Calculated properties

Mo2SeS3, sheet, +2.4% uniaxial strain along a shortest lattice vector | LDA | mean electron mass: 0.45 m_e
ordered Mg0.5Zn0.5Cl2 (C2/m), -1.6% biaxial strain in the (100) plane | PBEsol+D3 (remark: doubtful) | mean electron mass: 0.41 m_e
Sc2SeTe2, free-standing 2D crystal, -1.2% uniaxial strain in its plane, at right angles to a shortest lattice vector | PBEsol (remark: doubtful) | mean electron mass: 0.48 m_e
Pb2ZrSnS6 (Cm) | mBJ | mean electron mass: 1.07 m_e
CuMnO2 (P-1) | PBEsol | mean electron mass: 0.94 m_e
cubic spinel CdIn2O4, +2.4% biaxial strain in the (001) plane | AM05 | mean electron mass: 0.14 m_e
matlockite-type BaFCl (P4/nmm) | LDA | mean electron mass: 0.51 m_e
AuCu7O4 (P2/m) | r2SCAN+rVV10 | mean electron mass: 1.28 m_e
AgCuO (Cmcm), +3% biaxial strain in the (100) plane, other dimensions held | PBE+D3(BJ) | mean electron mass: 3.59 m_e
ordered PbS0.5Se0.5 (Amm2) | rVV10 | mean electron mass: 0.15 m_e
Li8PbO6 (R-3) | LDA | mean electron mass: 0.70 m_e
Bi2Al4O9 (Pbam) | LAK | mean electron mass: 0.58 m_e
SnZnTe2, free-standing 2D crystal, +3% biaxial strain in its plane | PBEsol (remark: doubtful) | mean electron mass: 0.13 m_e
ordered W0.5Mo0.5O3 (P4/mmm) | revTPSS (remark: doubtful: the gap is so narrow that the bands may be inverted) | mean electron mass: 0.21 m_e
K5NaSe3 (P-62m) | r2SCAN | mean electron mass: 0.30 m_e
tetragonal perovskite BaTiO3 | PBE | mean electron mass: 0.65 m_e; vs measured: electron mass 6.5 m_e (n-type)
GeSi13 (R3) | r2SCAN | mean electron mass: 0.26 m_e
NaScTe2 (I4/mcm) | PBEsol | mean electron mass: 0.62 m_e
PbGeHf2O6 (P4/mmm) | PBEsol (remark: doubtful) | mean electron mass: 0.28 m_e
Sr2SiN2Cl2 (C2/m) | r2SCAN+rVV10 | mean electron mass: 0.46 m_e
NaSbTe2 (R-3m), +3.6% uniaxial strain along [0001], other dimensions held | PBEsol | mean electron mass: 0.13 m_e
ordered Hf0.5Zr0.5GeO4 (I-4), on the lattice of HfZrSi2O8 | PBE | mean electron mass: 0.92 m_e
ZrCl4 (P2/c), +2.25% shear strain between [010] and [001] | LDA | mean electron mass: 2.14 m_e
ordered Cd0.25Mg0.75O (Pm) | PBEsol | mean electron mass: 0.29 m_e